First-principles data

crystal & symmetry & system & method & remark & smallest-magnitude principal value of the ¹⁷O hyperfine tensor [MHz] & ¹⁷O principal hyperfine coupling constant (middle by magnitude) [MHz] & oxygen-17 hyperfine interaction tensor eigenvalue farthest from zero [MHz] & core-polarization contribution to the ¹⁷O isotropic hyperfine coupling constant [MHz] \\
\hline
monoclinic ZrO$_{2}$ & - & palladium atom occupying a zirconium lattice site (PdZr), charge -3, spin 1/2, about C1 symmetry, nucleus: O with 4 Zr at 2.10 to 2.31 Å, 4.59 Å from the atom with the most spin & HSE06 & - & -2.09 & -2.11 & -4.41 & 0.51 \\
cubic Y$_{2}$O$_{3}$ & #206 & germanium–germanium complex (GeY–GeY), charge -1, spin 1/2, on the Y site with 6 O at a mean 2.28 Å and the Y site with 6 O at a mean 2.28 Å, about C1 symmetry, nucleus: O with 3 Y at 2.17 to 2.21 Å, 2.75 Å from the atom with the most spin & HSE06 & this charge is never the stable one & -11.1 & -11.2 & -24.9 & 3.48 \\